Calculated properties

monoclinic HfO₂ (space group P2₁/c, No. 14), In–In defect pair (In_Hf–In_Hf), charge -1, spin 1/2, about C1 symmetry, nucleus: Hf with 7 O at 2.04 to 2.22 Å, 2.12 Å from the atom with the most spin by r2SCAN on HSE06 geometries (remark: this charge is never the stable one) => net spin on the atom (in its Voronoi cell) -0.014 electrons